Within HSE06, Al4P3As (space group R3m) is found to have a calculated lowest direct band-gap energy E_dir of 3.014 eV and a harmonic average of the effective mass of holes over crystal directions of 0.349 mₑ.
Within HSE06, Li9Mg2CoO3 (space group P-3m1, No. 164) (remark: doubtful: it includes the strain energy of another functional's geometry) is found to have an E_f of -0.77 eV per atom.
Within PBEsol, NiAgRu6 (space group P2/m, No. 10) is found to have a bulk modulus of 278 GPa.
Within PBEsol, V2W2Mo3 (space group C2/m, No. 12) is found to have an E_f of -0.10 eV per atom.
Ti5In (space group Cmmm, No. 65) (under uniaxial strain of +1.5% in the [010] direction) was studied in LDA, where its electronic DOS in a window of about ±0.2 eV centered on the Fermi energy equals 1.407 states/eV per atom.
Within r2SCAN, In4B2P5Sb (space group P3m1, No. 156) (remark: doubtful) is found to have an electronic DOS in a window of about ±0.4 eV centered on the Fermi energy of 0.105 states/eV per atom.
Cr2CoGe (space group F-43m) was studied in PBEsol (remark: doubtful), where its E_f equals -0.04 eV per atom.
CrW2CN2 (space group I4/mmm) was studied in PBEsol, where its bulk modulus equals 359 GPa.